DFT results

Within SOGGA, Ni3 Sn1 (space group I4/mmm) (-3% isotropic strain within the (110) plane) is found to have a D(E) averaged from about 0.2 eV below to about 0.2 eV above E_F of 0.638 states/eV per atom, a Fermi-surface average of v_F of 4.135 10⁵ m/s, an E_strained − E_unstrained of 20.61 meV atom⁻¹ and an average in-plane stress (σ_xx + σ_yy)/2 (tensile > 0) of -8.290 GPa.

Within HSEsol+SOC, Ba1 Pt1 Si1 Zn2 (space group I4mm) is found to have a D(E) averaged from about 0.2 eV below to about 0.2 eV above E_F of 0.327 states/eV per atom.

Au1 C1 Hf2 (space group R3m) was studied in DFT-PBEsol, where its D(E) averaged from about 0.2 eV below to about 0.2 eV above E_F equals 0.881 states/eV per atom, its Fermi-surface average of v_F equals 2.949 10⁵ m/s, its isotropically averaged Drude plasma energy equals 4.574 eV, its in-plane Drude plasma frequency equals 5.204 eV, its bare c-axis plasma frequency ω_p,c equals 2.935 eV and its orientation-averaged ρλ product equals 9.361 10⁻¹⁶ Ω m².

Within mBEEF, B1 Ir1 (space group P6_3/mmc) is found to have a D(E) averaged from about 0.2 eV below to about 0.2 eV above E_F of 0.137 states/eV per atom.

Within WC, Ba1 Ga2 Lu1 Pd2 (space group P-3m1) is found to have a D(E) averaged from about 0.2 eV below to about 0.2 eV above E_F of 0.720 states/eV per atom.

ZrAu (space group P4/mmm) (on the lattice of TiAu) was studied in DFT-PBEsol, where its D(E) averaged from about 0.2 eV below to about 0.2 eV above E_F equals 0.717 states/eV per atom, its Fermi-surface average of v_F equals 6.914 10⁵ m/s, its isotropically averaged Drude plasma energy equals 8.045 eV, its in-plane Drude plasma frequency equals 8.429 eV, its bare c-axis plasma frequency ω_p,c equals 7.216 eV and its orientation-averaged ρλ product equals 5.870 10⁻¹⁶ Ω m².

Ga2 Se2 Te1 (space group Immm) (using the Sc2Se2Te cell parameters) was studied in WC, where its D(E) averaged from about 0.2 eV below to about 0.2 eV above E_F equals 0.729 states/eV per atom.

Cu2 Ge2 La1 (space group I4/mmm) was studied in DFT-PBEsol, where its D(E) averaged from about 0.2 eV below to about 0.2 eV above E_F equals 0.284 states/eV per atom.

Within DFT (LDA), Al1 Mo1 V2 (space group P4_2/mmc) is found to have a D(E) averaged from about 0.2 eV below to about 0.2 eV above E_F of 1.369 states/eV per atom.

γ-TiAl (space group P4/mmm) was studied in DFT-PBEsol, where its D(E) averaged from about 0.2 eV below to about 0.2 eV above E_F equals 0.915 states/eV per atom, its Fermi-surface average of v_F equals 3.679 10⁵ m/s, its Voigt–Reuss–Hill shear modulus equals 70.99 GPa, its aggregate Young's modulus Y (VRH) equals 178.1 GPa, its Poisson's ratio ν_H in the Hill approximation equals 0.254 and its longitudinal sound speed in the polycrystalline material equals 7.390 km s⁻¹. As measured, TiAl (γ, P4/mmm) has a shear modulus of 70.1 GPa, a Young's modulus of 175 GPa and a Poisson's ratio of 0.238.

Within DFT (LDA), As1 Mn2 (space group P4/nmm) (+3% uniaxial strain parallel to [100]) is found to have a D(E) averaged from about 0.2 eV below to about 0.2 eV above E_F of 1.001 states/eV per atom, a near-E_F spin polarization of -33.61 % and a maximum site-projected spin moment of 3.222 μB. Measurements on unstrained As1 Mn2 (tetragonal, P4/nmm) find an ordered moment of 3.7 μB (powder, for Mn, Mn(I) site, neutron diffraction).

Within r²SCAN+SOC, Mo1 Zr3 (space group Immm) is found to have a D(E) averaged from about 0.2 eV below to about 0.2 eV above E_F of 0.968 states/eV per atom and a Fermi-surface average of v_F of 3.779 10⁵ m/s.

Pt2 Ta1 (space group Immm) was studied in HSE12s, where its D(E) averaged from about 0.2 eV below to about 0.2 eV above E_F equals 0.434 states/eV per atom and its Fermi-surface average of v_F equals 7.228 10⁵ m/s.

Within LAK, Nb1 V1 W1 (space group P3m1) is found to have a D(E) averaged from about 0.2 eV below to about 0.2 eV above E_F of 1.189 states/eV per atom and a Fermi-surface average of v_F of 3.615 10⁵ m/s.

Sn1 Ti3 (space group I4/mmm) was studied in SOGGA, where its D(E) averaged from about 0.2 eV below to about 0.2 eV above E_F equals 1.097 states/eV per atom, its Fermi-surface average of v_F equals 2.453 10⁵ m/s, its isotropically averaged Drude plasma energy equals 3.401 eV, its in-plane Drude plasma frequency equals 3.573 eV, its orientation-averaged ρλ product equals 12.67 10⁻¹⁶ Ω m² and its in-plane ρλ product equals 12.30 10⁻¹⁶ Ω m².

L21 TiMn2Si was studied in DFT-PBEsol, where its D(E) averaged from about 0.2 eV below to about 0.2 eV above E_F equals 0.743 states/eV per atom, its Fermi-surface average of v_F equals 2.388 10⁵ m/s, its near-E_F spin polarization equals -85.12 % and its maximum site-projected spin moment equals 1.103 μB.